DFT results

Crystal	Space group	Case	Theory	Result
potassium ditellurite	P2_1/c	-	r2SCAN	cell volume per atom 18 Å³/atom
CrPd16Si15	Cm	-	r2SCAN	compression modulus 158 GPa
InSiSe3	P-31m	(0001) surface	r2SCAN	ionization energy 6.2 eV
Hg2SiS4	I-4	-	HSE06	theoretical minimum direct band gap 2.48 eV